DFT results

## In-Ga-Zn oxide (amorphous, 5:1:6 metal atomic ratio), O atom (bonded to 1 In, 1 Ga and 2 Zn; 2.89 Å from the defect) at interstitial H (charge +1; as a hydroxyl; nearest metals Zn at 2.4 Å, Zn at 2.6 Å, In at 2.7 Å, In at 2.9 Å and Zn at 3.0 Å)
r2SCAN results
remark: such values missed their lab check; a learned potential made the glass
¹⁷O NMR quadrupolar coupling parameter C_Q: -2.25 MHz
electric-field-gradient (EFG) asymmetry η: 0.82

## amorphous InGaZnO4 of low density (5.24 g/cm³), O atom (bonded to 2 In and 1 Ga; 3.76 Å from the defect) at an O vacancy holding one H (charge -1; as H on metal; the missing O was bonded to 2 In and 1 Zn; nearest metals In at 1.6 Å, In at 1.8 Å, Zn at 2.2 Å, Zn at 2.6 Å and In at 3.4 Å)
r2SCAN results
remark: such values missed their lab check; a learned potential made the glass; metals trap two of the electrons, and in HSE06 such forms are almost never as stable as charge +1
¹⁷O NMR quadrupolar coupling parameter C_Q: 6.53 MHz
electric-field-gradient (EFG) asymmetry η: 0.36

## a-In2O3, O atom (of a hydroxyl; neighbours In at 2.19 Å (which has 5 O), In at 2.25 Å (5 O), In at 2.54 Å (6 O); H at 0.978 Å; 0.98 Å from the defect) at interstitial H (charge +1; as a hydroxyl; nearest metals In at 2.6 Å, In at 2.6 Å, In at 2.6 Å, In at 3.1 Å and In at 3.5 Å)
LAK on r2SCAN geometries results
remark: such values missed their lab check; a learned potential made the glass
¹⁷O NMR quadrupolar coupling parameter C_Q: -5.73 MHz
electric-field-gradient (EFG) asymmetry η: 0.69

## In-Ga-Zn oxide (amorphous, 3:1:2 metal atomic ratio), O atom (bonded to 1 In, 1 Ga and 1 Zn; 3.77 Å from the defect) at an O vacancy holding two H (charge +2; as one H on metal and a hydroxyl; the missing O was bonded to 2 In and 1 Ga; nearest metals Ga at 1.8 Å, In at 2.2 Å, In at 2.4 Å, Ga at 3.4 Å and Zn at 3.5 Å)
LAK on r2SCAN geometries results
remark: such values missed their lab check; a learned potential made the glass
¹⁷O NMR quadrupolar coupling parameter C_Q: 4.26 MHz

## In-Ga-Zn oxide (amorphous, 3:2:1 metal atomic ratio), O atom (bonded to 2 In and 1 Zn at 1.90 to 2.08 Å), non-defective cell, melt-quench realization 1
r2SCAN with semicore states results
remark: such values missed their lab check; a learned potential made the glass
¹⁷O NMR quadrupolar coupling parameter C_Q: 4.58 MHz

## amorphous In-Ga mixed oxide with a molar In-to-Ga ratio of 1:5, O atom (bonded to 1 In and 2 Ga; 2.70 Å from the defect) at interstitial H (charge -1; as a hydroxyl; nearest metals Ga at 2.5 Å, In at 2.6 Å, Ga at 2.7 Å, Ga at 3.0 Å and Ga at 3.1 Å)
HSE06 on r2SCAN geometries results
remark: such values missed their lab check; a learned potential made the glass; metals trap two of the electrons, and in HSE06 such forms are almost never as stable as charge +1
¹⁷O NMR quadrupolar coupling parameter C_Q: 4.83 MHz

## In-Ga-Zn oxide (amorphous, 1:1:2 metal atomic ratio), O atom (bonded to 2 In and 1 Zn; to 3 In without the defect; 2.62 Å from the defect) at interstitial H (charge -1; as a hydroxyl; nearest metals Zn at 2.4 Å, Zn at 2.5 Å, Zn at 2.6 Å, In at 2.8 Å and Zn at 3.1 Å)
HSE06 on r2SCAN geometries results
remark: such values missed their lab check; a learned potential made the glass; it may ionize in a larger cell; metals trap two of the electrons, and in HSE06 such forms are almost never as stable as charge +1
¹⁷O NMR quadrupolar coupling parameter C_Q: 5.46 MHz

## a-Ga2O3, O atom (bonded to 3 Ga; 2.88 Å from the defect) at interstitial H (charge +1; as a hydroxyl; nearest metals Ga at 2.3 Å, Ga at 2.4 Å, Ga at 2.4 Å, Ga at 2.8 Å and Ga at 3.0 Å)
HSE06 on r2SCAN geometries results
remark: such values missed their lab check; a learned potential made the glass
¹⁷O NMR quadrupolar coupling parameter C_Q: 4.43 MHz

## amorphous In-Ga mixed oxide with a molar In-to-Ga ratio of 1:1, O atom (bonded to 1 In and 2 Ga; to 2 In and 1 Ga without the defect; 2.98 Å from the defect) at an O vacancy holding one H (charge +1; as H on metal; the missing O was bonded to 1 In and 2 Ga; nearest metals Ga at 1.8 Å, Ga at 2.2 Å, In at 2.5 Å, Ga at 2.8 Å and In at 3.6 Å)
r2SCAN results
remark: such values missed their lab check; a learned potential made the glass
¹⁷O NMR quadrupolar coupling parameter C_Q: 4.39 MHz
electric-field-gradient (EFG) asymmetry η: 0.25

## In-Ga-Zn oxide (amorphous, 2:2:1 metal atomic ratio), O atom (bonded to 2 In and 2 Zn; 3.75 Å from the defect) at interstitial H (charge +1; as a hydroxyl; nearest metals Ga at 2.3 Å, Ga at 2.3 Å, Zn at 2.4 Å, Zn at 2.5 Å and In at 2.6 Å)
HSE06 on r2SCAN geometries results
remark: such values missed their lab check; a learned potential made the glass; includes a lasting rearrangement of the glass
¹⁷O NMR quadrupolar coupling parameter C_Q: 3.92 MHz

## amorphous In-Zn mixed oxide with a molar In-to-Zn ratio of 2:1, O atom (bonded to 4 In; 3.04 Å from the defect) (the higher in coupling of 2 such) at an O vacancy holding two H (charge +2; as one H on metal and a hydroxyl; the missing O was bonded to 4 In; nearest metals In at 2.1 Å, In at 2.2 Å, In at 2.7 Å, In at 3.1 Å and In at 3.5 Å)
r2SCAN results
remark: such values missed their lab check; a learned potential made the glass
¹⁷O NMR quadrupolar coupling parameter C_Q: -2.28 MHz
electric-field-gradient (EFG) asymmetry η: 0.62

## amorphous In-Ga mixed oxide with a molar In-to-Ga ratio of 2:1, O atom (bonded to 2 In and 2 Ga; 3.19 Å from the defect) at interstitial H (charge -1; as a hydroxyl; nearest metals In at 2.4 Å, In at 2.6 Å, In at 2.7 Å, In at 2.8 Å and Ga at 3.1 Å)
HSE06 on r2SCAN geometries results
remark: such values missed their lab check; a learned potential made the glass; metals trap two of the electrons, and in HSE06 such forms are almost never as stable as charge +1
¹⁷O NMR quadrupolar coupling parameter C_Q: 2.34 MHz

## amorphous In-Ga-Zn oxide (In:Ga:Zn = 4:2:3), O atom (bonded to 1 In, 1 Ga and 1 Zn at 1.85 to 2.19 Å), defect-free, quenched sample 3
r2SCAN results
remark: such values missed their lab check; a learned potential made the glass
¹⁷O NMR quadrupolar coupling parameter C_Q: 5.64 MHz
electric-field-gradient (EFG) asymmetry η: 0.20

## amorphous In-Ga mixed oxide with a molar In-to-Ga ratio of 3:1, O atom (bonded to 3 In and 1 Ga; 2.77 Å from the defect) at interstitial H (charge -1; as H on metal; nearest metals Ga at 1.5 Å, Ga at 3.0 Å, In at 3.0 Å, Ga at 3.1 Å and Ga at 3.2 Å)
r2SCAN results
remark: such values missed their lab check; a learned potential made the glass; usually not the lowest form at this charge
¹⁷O NMR quadrupolar coupling parameter C_Q: 3.42 MHz
electric-field-gradient (EFG) asymmetry η: 0.13

## amorphous Ga-Zn mixed oxide with a molar Ga-to-Zn ratio of 1:2, O atom (bonded to 2 Ga and 1 Zn; 2.55 Å from the defect) at interstitial H (charge -1; as H on metal; nearest metals Ga at 1.6 Å, Zn at 1.8 Å, Zn at 2.8 Å, Ga at 2.9 Å and Ga at 2.9 Å)
r2SCAN results
remark: such values missed their lab check; a learned potential made the glass; usually not the lowest form at this charge
¹⁷O NMR quadrupolar coupling parameter C_Q: -4.95 MHz
electric-field-gradient (EFG) asymmetry η: 0.80

## amorphous Ga-Zn oxide (Ga:Zn = 1:1), O atom (bonded to 3 Ga at 1.85 to 2.03 Å), defect-free, quenched sample 1
HSE06 on r2SCAN geometries results
remark: such values missed their lab check; a learned potential made the glass
¹⁷O NMR quadrupolar coupling parameter C_Q: 5.09 MHz